crystal & space group & method & colour CIELAB (L*) & colour CIELAB (a*) & colour CIELAB (b*) & colour CIELAB (C*) \\
\hline
MgIn15Sn4 & P4/mmm & DFT-r2SCAN & 95 & 0.00 & 0.00 & 0.00 \\
ScHfRuZn & P4mm & DFT-r2SCAN & 78 & -1 & 6 & 6 \\